crystal & symmetry & case & functional & remark & result \\
\hline
Ga$_{3}$TlCl$_{8}$ & C2/m & - & r2SCAN+rVV10 & has imaginary modes; without LO-TO splitting & maximum zone-center phonon frequency (no LO-TO splitting) 393 cm⁻¹ \\
Ba2YInO5 & Cmc21 & electrons & HSE06 + spin-orbit coupling & - & thermoelectric power at 300 K and a carrier density of 1e+18 cm⁻³ -376 uV/K; thermoelectric power at 300 K and a carrier density of 1e+19 cm⁻³ -188 uV/K; thermoelectric power at 300 K and a carrier density of 1e+20 cm⁻³ -58 uV/K \\
WO$_{5}$Te & Cc & - & r2SCAN meta-GGA & - & ε$_{s}$ 18.8 \\
Mo$_{2}$WTe$_{2}$Se$_{4}$ & P3m1 & conduction-band electrons & HSE06 + spin-orbit coupling & - & thermoelectric power at 900 K and a carrier density of 1e+18 cm⁻³ -312 uV/K; thermoelectric power at 900 K and a carrier density of 1e+19 cm⁻³ -314 uV/K; thermoelectric power at 900 K and a carrier density of 1e+20 cm⁻³ -181 uV/K; thermoelectric power at 900 K and a carrier density of 1e+21 cm⁻³ -105 uV/K \\